Computed values

PBEsol on r2SCAN+rVV10 geometries run on unsupported (100) nanosheet comprising 6 cationic layers of antipolar Pbca-HfO2, indexed on a 10.0 × 5.2 × 5.0 Å cell, with 1 HCl taken up on each face per 26 Å² cell (remark: not checked against measurements) finished: surface energy per unit area (mean of both faces, relative to the crystal and free HCl at 0 K) = 0.8 J/m^2, ΔE vs. bulk m-phase (P21/c) and free HCl at 0 K = 253.3 meV per cation, E(parent bulk) − E(monoclinic P21/c bulk) = 42.3 meV per cation, average adsorption energy E_ads per HCl molecule, referenced to the clean slab (negative if favourable) = -1.932 eV
LDA on r2SCAN+rVV10 geometries run on substrate-free ZrO2 film 10 cation layers thick, cut parallel to the (-111) plane of the monoclinic P21/c crystal, bare (remark: not checked against measurements) finished: surface energy per unit area (mean of both faces) = 1.3 J/m^2, energy with respect to the bulk monoclinic (P21/c) phase = 179.0 meV per cation, vacuum-level difference ΔE_vac between the two sides (absolute value) = 0.00 eV
r2SCAN on r2SCAN+rVV10 geometries run on isolated slab with 8 metal-atom layers built from bulk ferroelectric Pca21 Hf0.5Zr0.5O2 in the (110) orientation, polar axis c, Hf and Zr in alternate planes, with 3 H2O taken up on each face per 37 Å² cell (remark: the same calculation in r2SCAN+rVV10 missed its lab check) finished: surface energy per unit area (mean of both faces, relative to the crystal and free H2O at 0 K) = -0.4 J/m^2, average adsorption energy E_ads per H2O molecule, referenced to the clean slab (negative if favourable) = -1.602 eV